Computed values

1. amorphous oxide of In and Ga in the atomic ratio 3:1, O atom (neighbours Ga at 1.90 Å (which has 5 O), In at 2.12 Å (5 O), In at 2.18 Å (6 O)), non-defective cell, melt-quench realization 8, spectrum broadened by 1 eV, photon energies calibrated using the experimental ZnO peak: LAK with a full core hole on r2SCAN geometries (remark: such values missed their lab check; a learned potential made the glass) onset of the O K-edge absorption (where the cross-section reaches 0.25 Mb) 531.84 eV, centroid of the O K-edge absorption (over 528 to 548 eV) 538.28 eV, peak energy of the O K-edge absorption (1st of 4 peaks) 533.7 eV, peak energy of the O K-edge absorption (2nd of 4 peaks) 536.0 eV, peak energy of the O K-edge absorption (3rd of 4 peaks) 539.6 eV, peak energy of the O K-edge absorption (4th of 4 peaks) 543.5 eV
2. intermetallic Al2La [Fd-3m, no. 227], V_La-N_i pair: r2SCAN (remark: not checked against measurements) formation energy relative to that of N's most stable site (extreme Al-rich limit, where a native defect costs no energy) 0.26 eV, formation energy relative to that of N's most stable site (extreme La-rich limit, where a native defect costs no energy) 2.91 eV, formation energy relative to that of N's most stable site (chemical potentials midway between their two extremes) 1.58 eV
3. otherwise H-saturated 3C-SiC(001)-2×1 slab, reaction SiH4(g) → SiH3* + H* (dissociative adsorption) at the two atoms of one dimer (bare Si and bare Si), periodic surface cell, 1.52 nm²: RPBE//r2SCAN+rVV10 (remark: r2SCAN+rVV10 missed its lab check on barriers) activation barrier (from the adsorbed state) 0.20 eV, transition-state energy (relative to the separated reactants) 0.27 eV, reverse barrier 2.54 eV, overall barrier (largest rise from any state to a later one) 0.27 eV
4. bare InN(11-20), reaction N2H4(g) → N2H3* + H* (dissociative adsorption; N2H3 goes to the In atom and H to the N atom) at two bonded surface atoms (bare In and bare N), periodic surface cell, 1.40 nm²: ωB97M-V//r2SCAN+rVV10 (remark: not checked against measurements) adsorption energy before reaction (negative if bound) -1.98 eV, reaction energy (from the separated reactants to the product) -1.36 eV